Simulation summary

* aqueous cleavage of the Si-Si bond of SiH(OH)-SiH2 in the ring SiH(OH)(SiH2)5 (a cluster model of amorphous silicon) by water, 3 additional explicit water molecules, pure water, associative pathway, not the lowest one found: PBE0-D3(BJ)/SMD//B3LYP-D4 (remark: this method missed its lab check; the vibrations don't confirm a saddle) Gibbs energy barrier at 25 °C (largest rise from the reactants or any minimum reached first) 89.7 kJ/mol
* the aqueous cleavage of the Si-O bond of Si(OSiH3)(OH)2-OH (a cluster model of SiO2) by two HF, 3 further explicit waters, etchant at 1 mol/L, its parts already together, associative path: ωB97M-V/SMD//B3LYP-D4 (remark: this method missed its lab check) Gibbs energy barrier at 25 °C (largest rise from the reactants or any minimum reached first) 57.1 kJ/mol, log10 of the Eyring rate per bond in s⁻¹ (25 °C, 1 mol/L of preassociated etchant) 2.8
* aqueous cleavage of the Si-O bond of Si(OSiH3)2(CH3)-OSiH3 (a cluster model of a low-k organosilicate) by water (helped by acetic acid), microsolvated by 3 extra waters, 1 mol/L etchant, associative route: LC-ωPBE-D3(BJ)/SMD//B3LYP-D4 (remark: this method missed its lab check) Gibbs energy barrier at 25 °C (largest rise from the reactants or any minimum reached first) 91.7 kJ/mol, log10 of the Eyring rate per bond in s⁻¹ (25 °C, 1 mol/L of etchant) -3.3
* the aqueous cleavage of the Si-N bond of Si(NH2)3-NH2 (a cluster model of silicon nitride) by HF2⁻, no further explicit waters, etchant at 1 mol/L, associative path: ωB97M-V/SMD//B3LYP-D4 (remark: this method missed its lab check; with so few waters the barrier may be far off; ωB97M-V's Si-N barriers are far below those from measured etch rates) Gibbs energy barrier at 25 °C (largest rise from the reactants or any minimum reached first) 67.2 kJ/mol, log10 of the Eyring rate per bond in s⁻¹ (25 °C, 1 mol/L of etchant) 1.0, log10 of the second-order Eyring rate constant per bond in L mol⁻¹ s⁻¹ (25 °C, dilute limit) 1.0